Computed values

Compound, System, Method, Net Bader charge on the adsorbate [e], Work function change on adsorption [eV], Highest harmonic wavenumber of the adsorbate [cm-1]
Ni(EtCp)2 adsorbed on Ni/Si-terminated NiSi(111) precovered with 3.9 I per nm², supercell area of 1.54 nm², rev-vdW-DF2, -0.85, -0.43, 3154